At the HSE06 at r2SCAN's lattice level, a defect pair of substitutional aluminum on the silicon site and substitutional carbon on the silicon site in low quartz (silicon(IV) oxide) (charge 0, C1 symmetry, local vibrational mode: the 2nd highest of 2) (remark: its lab check passed, but had no case like this) shows a ν_harm of 1448 1/cm. According to HSE06 at r2SCAN's lattice, a defect pair of a substitutional arsenic impurity and an interstitial nitrogen atom in elemental silicon (charge 0, Cs symmetry, local vibrational mode: the 2nd highest of 3) has a harmonic frequency calculated in the 64-atom host supercell with one k-point of 686 1/cm.